DFT results

Al on Si's site with added H near the interface of nitrided SiO2 on the polar faces of 4H-SiC, 0.5 Å into the 4H-SiC from interface 1, the Si face, (0001), of 4H-SiC against nitrided SiO2 by r2SCAN meta-GGA (remark: one site in one model; shallow levels aren't counted; its depth differs with its charge) → trap charge state in equilibrium with E_F at E_v of 4H-SiC 0.00 e, most stable charge state when E_F lies at the CBM of 4H-SiC -2 e
antipolar orthorhombic (Pbca) ZrO2 with uncompensated vacancies on 3.12% of the O sites, clamped to the polar phase's (001) plane at +2% biaxial strain, in its own lowest orientation, Zr32O62 cell by DFT (PBEsol) (remark: not checked against measurements) → energy relative to the polar orthorhombic Pca2_1 film -16.1 meV per formula unit